## monoclinic HfO2 in P21/c, Ti on Hf's site next to interstitial H, charge 0, spin 1/2, about C1 symmetry, nucleus: H with 1 O at 0.99 Å and 1 Ti at 2.20 Å, part of the defect, 2.2 Å from the atom with the most spin
HSE results
¹H HFC Axx (principal value of smallest magnitude): -1.82 MHz
intermediate-magnitude principal value of the ¹H hyperfine tensor: -2.55 MHz
¹H principal hyperfine coupling constant (largest in magnitude): 20.3 MHz

## 4H-carborundum, H(i)-Cl(C) pair, 4H polytype, charge -1, spin 1/2, on the hexagonal site of C, about C1 symmetry, nucleus: H with 1 Si at 1.49 Å, part of the defect, 5.26 Å from the atom with the most spin
HSE results
¹H HFC Axx (principal value of smallest magnitude): 0.33 MHz
intermediate-magnitude principal value of the ¹H hyperfine tensor: -0.44 MHz
¹H principal hyperfine coupling constant (largest in magnitude): -0.55 MHz

## α-aluminum(III) oxide in R-3c, point defect H(i), charge 0, spin 1/2, about S6 symmetry, nucleus: H with 2 Al at 1.93 Å and 6 O at 2.03 Å, part of the defect and with the most spin
HSE results
remark: this charge is never the stable one
¹H HFC Axx (principal value of smallest magnitude): 1412 MHz
intermediate-magnitude principal value of the ¹H hyperfine tensor: 1412 MHz
¹H principal hyperfine coupling constant (largest in magnitude): 1436 MHz